formula, space group, case, functional, γ_surf [J/m^2]
LaAsO(111) surface, #11, -, r2SCAN, 0.61
BiGeO₄(221) surface, #13, -, r2SCAN+rVV10, 0.82
CuBSe₂(120) surface, #33, -, r2SCAN, 0.34
AgScSe2, P3m1, (11-20) surface, r2SCAN, 0.51